Crystal; Space group; Functional; Density [g/cm³]; Energy above competing phases [meV/atom]; Cohesive energy [eV/atom]; States at Fermi level [per eV per atom]
Na2Cu2S2Br; R-3m; r2SCAN+rVV10; 3.99; 21; 3.55; 0.55